MgSnPbAs2 [Cm]
functional: AM05
remark: doubtful: it includes the strain energy of another functional's geometry
ΔE_mix vs. R3̄m MgSn₂As₂ and R3̄m MgPb₂As₂: 5.681 meV atom⁻¹